We ran RPBE on rescaled r2SCAN geometries on a neutral missing Al atom (VAl) in hexagonal Ta2AlC in No. 194 (removed Al referred to the pure element) (remark: not checked against measurements) and found that its E_form is 2.71 eV. When the reaction N-H* + Ru(EtCp)2 → N-Ru(EtCp)* + EtCpH (Ru(EtCp)2 = bis(ethylcyclopentadienyl)ruthenium) at a full inhibitor layer of acetic acid (bound by AcOH + NH2* → C2H3O2* + NH3; 4.3 per nm²), less one molecule per cell, on amorphous Si3N4 with 4.3 NH2 and 4.3 NH per nm² (1.16 nm² cell, gas at 10 Pa) is calculated with transition-state theory on r2SCAN+rVV10 (remark: not checked against measurements; a spectator ligand has slipped on or left its metal; an unconfirmed saddle; its edge-sharing tetrahedra may be unusually reactive; one patch of a glass that a learned potential made; the separated products may be too high; the slab has a lower form; with estimated vibrations), the log10 of the net rate per site in s⁻¹ at 150 °C, ignoring competing reactions is -27.3, the log10 of the net rate per site in s⁻¹ at 250 °C, ignoring competing reactions is -22.3 and the log10 of the net rate per site in s⁻¹ at 350 °C, ignoring competing reactions is -18.9. We ran transition-state theory on r2SCAN+rVV10 (no better than guessing on published processes) on the initial uptake of tricarbonyl(trimethylenemethane)ruthenium after the inhibitor acetic acid (100 Pa; a full layer wherever it stays) on bare Ru(0001) versus β-Si3N4(0001) with 6.0 OH and 6.0 NH per nm² (precursor at 10 Pa) (remark: this method missed its lab check on sticking probabilities; first steps on ideal surfaces, not a film's selectivity; the limits are for a further step that takes 1 s or no time; the slab has a lower form; this approach missed its lab check on selectivity; uptake on Ru(0001) is rough; uptake on hydroxylated Si3N4 may be too low) and found that its lower bound on log₁₀(r_Ru(0001)/r_Si3N4) for hydroxylated Si3N4 at 350 °C is -9.9 and its upper bound on log₁₀(r_Ru(0001)/r_Si3N4) for hydroxylated Si3N4 at 350 °C is -7.5. When gaseous AlCl3(CO) is calculated with PBE0-D3(BJ), the total dipole moment is 2.98 D, the orbital energy of the HOMO is -9.03 eV, the calculated HOMO-LUMO energy gap is 6.22 eV, the zero point energy is 32.3 kJ/mol, the S°(298 K) is 376 J/(mol K) and the wavenumber of the strongest IR-active mode in the harmonic approximation is 590 1/cm. When an Al atom (in AlCl2; bonded to 2 Cl, and to 3 O of the surface) of the adsorbed product of the step O-H* + AlCl3 → O-AlCl2* + HCl on hydroxylated α-Al2O3(0001) surface with 15.3 bridging OH groups per nm² (coverage 0.73 per nm²) is calculated with r2SCAN on r2SCAN+rVV10 geometries (remark: the product may have lower forms), the ground-state q_Bader(Al) is 2.47 e, the final-state Bader charge of Al, including the core-hole charge is 2.76 e and the Bader electrons gained by the adsorbate upon core-hole creation (overestimates the charge transfer) is 0.35. When a hydroxyl's O at an O vacancy holding two H (charge +2) in amorphous InGaZnO4 (cooled at 270 K/ps) is calculated with LAK on r2SCAN geometries (remark: such values missed their lab check; a learned potential made the glass; some sites include a lasting rearrangement of the glass), the mean abs(C_Q) of ¹⁷O over 8 sites is 5.60 MHz, the minimum magnitude of the ¹⁷O quadrupolar coupling constant C_Q over 8 sites is 4.47 MHz, the upper end of the range of ¹⁷O C_Q magnitudes across 8 sites is 6.37 MHz and the 1σ variation over 8 sites in the unsigned ¹⁷O NMR quadrupolar coupling C_Q is 0.66 MHz. We ran rev-vdW-DF2 on r2SCAN+rVV10 geometries on Sn adatom on free-standing 1L 1H-WSe2 with one V_W point defect (remark: the same calculation in r2SCAN+rVV10 missed its lab check) and found that its binding energy at the global-minimum site with respect to the free atom, positive if bound is 4.29 eV, its saddle-point energy for permeation relative to the free atom is -2.41 eV, its energy at the global minimum site vs. adatom on the pristine sheet is -3.32 eV and its transition-state energy of through-layer migration, adatom on the pristine layer as reference is -1.44 eV. When CO2 adsorbed on the Si-terminated (112) surface of tetragonal WSi2 is calculated with RPBE//rev-vdW-DF2 (remark: the same calculation in rev-vdW-DF2 missed its lab check), the surface binding energy of the adsorbate, E_b (negative if bound) is -0.25 eV and the formation energy relative to H2O(g), CH4(g) and H2(g) is 1.77 eV. When CH2OH* dissociation into CH2* and OH* on the Al/Co-terminated CoAl(110) surface is calculated with r2SCAN+rVV10//rev-vdW-DF2 (remark: not checked against measurements; the slab's lower magnetic state isn't used), the reaction energy E_rxn, non-interacting separate adsorbates is -1.18 eV. When the reaction Ni(iPr-dad)* → Ni(CH3CH(CH2)NCHCHNCH(CH3)CH3)* + H* on Ni-terminated δ-Ni2Si(100) (axes b < a < c) (iPr-dad: 1,4-diisopropyl-1,4-diazabutadiene) is calculated with rev-vdW-DF2 (remark: this method missed its lab check), the activation energy from the adsorbed reactant is 1.18 eV. We ran r2SCAN+rVV10 on H2O on an isolated monolayer of WS2 (coverage 0.72 per nm², intact) and found that its shortest adsorbate-surface H(ads)···S(surf) contact (non-bonded) is 2.80 Å and its largest O-H bond length change, adsorbed minus free molecule is 0.002 Å. We ran harmonic transition-state theory on r2SCAN+rVV10//rev-vdW-DF2 on the reaction Rh(C2H4)2(Cp)* → Rh(cyclo[CCHCHCHCH])(C2H4)2* + H* on Rh(211) (remark: the same calculation in rev-vdW-DF2 missed its lab check on barriers; the barrier may be far too high, as the path may not begin at the reactant's lowest pose; only an estimate, as no saddle converged; the slab's lower magnetic state isn't used) and found that its log10 of the forward rate constant in s⁻¹ at 200 °C is 10.6, its log10 of the forward rate constant in s⁻¹ at 300 °C is 11.2, its log10 of the forward rate constant in s⁻¹ at 400 °C is 11.6, its log10 of the reverse rate constant in s⁻¹ at 300 °C, per site at unit coverages is -4.2 and its reactive sticking coefficient at 300 °C (log10) is 0.0.